With hybrid DFT (HSE06), we obtain for ZnGe2O5 (P-1, #2) a computed bandgap energy of 4.05 eV.

Calculations on Ti2SnPtS8 (P3m1, #156) with GFN1-xTB (tight binding) (remark: doubtful: it relaxed to a cell whose proportions differ from the given one's by over 8%; without LO-TO splitting) yield a highest phonon wavenumber at q = 0 (without LO–TO splitting) of 359 cm^-1.

With DFT-PBEsol, we obtain for YLu2As3 (I4/mmm, #139) a density of states within about 0.2 eV of the Fermi energy of 0.114 states/eV per atom.

Calculations on PdS2O5 (C2/c) with rev-vdW-DF2 yield a shortest S nearest-neighbour distance of 1.517 Å and a distance from S to its farthest first-shell neighbor of 1.700 Å.

With DFT-PBEsol, we obtain for AgPbSeF (P4/nmm, #129) ((001)-plane biaxial strain: -2%) an atomic volume of 19.3 Å³ per atom.

Calculations on Rh10HfGe5 (Pm, #6) with DFT (r2SCAN) yield a formation enthalpy of -0.59 eV per atom.

Calculations on IrGe (P21/c) with DFT (r2SCAN) yield a density of states within about 0.2 eV of the Fermi energy of 0.121 states/eV per atom.

Calculations on Ca2MnSbO6 (C2/m) (+1.2% shear strain between [001] and [010]) with r²SCAN+rVV10 (remark: not the ground state) yield a magnetization M of 0.40 μB per atom.

Calculations on CrPt6Cu (Fm-3m, #225) (at 4 GPa) with DFT (LDA) yield a magnetization M of 0.27 μB per atom.

Calculations on Tl2Te (P-3m1, #164) ((0001)-plane biaxial strain: +4.5%) with DFT-PBEsol (remark: doubtful: it relaxed to a cell whose proportions differ from the given one's by over 8%) yield a computed bandgap energy of 0.08 eV.

With rVV10, we obtain for HfZrVS6 (Cm, #8) (↑↓↑↓ spin stacking of (001) planes) a magnetization M of 0.00 μB per atom.

With DFT-PBEsol, we obtain for LiBGeS4 (I-4, #82) a Debye temperature derived from elastic moduli of 356.8 K.

With DFT (r2SCAN), we obtain for ordered Ba3Mo0.5W0.5O6 (R-3, #148) ((10-10)-plane biaxial strain: -2%) a mean in-plane stress σ∥ (positive = tensile) of -2.356 GPa.

Calculations on FePt2Ni (P2/m, #10) with AM05 yield a density of states within about 0.2 eV of the Fermi energy of 0.932 states/eV per atom, a Fermi velocity averaged over the Fermi surface of 3.456 10⁵ m/s, a spin polarisation near the Fermi level of -59.75 % and a largest single-site spin moment (m_max) of 3.024 Bohr magnetons.

Calculations on alpha-HgS with r²SCANh yield a computed Eg^dir of 2.564 eV. When HgS (P3221) is measured, the band gap is 2.0 eV (red form).

Calculations on fcc Xe with HSE12 yield a computed bandgap energy of 7.76 eV. Measurements on it find a band gap of 9.3 eV (fcc).